First-principles data

germanium oxide(001) surface (space group C2/m), film 6.0 angstroms in thickness by HISS → electron affinity 4.65 eV
Cd5ZnS3Te3 (space group Cm), neutral S-on-Te antisite (site 3 of 3), 36-atom cell by GGA-PBEsol → calculated widest gap near the Fermi level 0.555 eV, calculated gap between filled and empty levels 0.555 eV